DFT results

the cubic Ni(110)/tetragonal CuGaTe2(110) interface was studied in r2SCAN+rVV10 with HSE06 band edges (remark: this method failed a lab check: a barrier's change between two metals on one substrate), where its φ_Bn equals 0.64 eV and its φ_Bp equals 0.56 eV.
the cubic InP(100)/tetragonal Cu2CdGeSe4(001) interface was studied in r2SCAN+rVV10, where its ideal work of separation equals 1.37 J/m², its shortest distance across the interface equals 2.23 Å and its dipole-induced potential shift at the interface equals 0.31 eV.
Within r2SCAN+rVV10, the tetragonal InGaSb2(100) [zincblende (110)]/orthorhombic LaFeO3(100) interface is found to have an ideal work of separation of 0.80 J/m², a shortest distance across the interface of 1.91 Å and a dipole-induced potential shift at the interface of 0.64 eV.
the Tb–GaAs(110) interface was studied in r2SCAN with HSE06 band edges (remark: this method failed a lab check: a barrier's change between two contacts on one III–V crystal; this method failed a lab check: a barrier's change between two nitrides or other such compounds on Si or Ge; 4f levels left out), where its φ_Bn equals 0.46 eV and its φ_Bp equals 0.76 eV. When Tb on GaAs is measured, the Schottky barrier for electrons is 0.84 eV (single crystal, (100) face, n-type, I-V).